## CuCdAlS3 (Cm)
r2SCAN shifted to the HSE06 gap results
theoretical onset energy in excess of the band gap Eg: 0.32 eV
photon energy at which the direct absorption coefficient reaches 10 μm⁻¹: 3.45 eV
α_dir(589 nm): 0.82 per μm
ideal solar cell efficiency for a 0.5 μm thick absorber with direct absorption only: 17.7 %

## K2BaCdBiSb (Pmc21, #26), Sb-121 Moessbauer spectrometry
r2SCAN+rVV10 results
δIS (Sb, rel. to InSb): 0.78 mm/s
electric quadrupole interaction parameter eQV_zz for antimony: 9.90 mm/s
principal EFG component Vzz at the Sb site: -22.6 ×10²¹ V/m²
asymmetry parameter of the electric field gradient at Sb: 0.92

## C18H10F6 (P-1, #2)
r2SCAN+rVV10 results
shortest C–H bond length: 1.08 Å
shortest C–F bond length: 1.34 Å
dNN(C–C): 1.36 Å

## Cu2HfCl6 (C2/c, #15)
r2SCAN+rVV10 results
cohesive energy including spin-orbit coupling: 3.90 eV atom⁻¹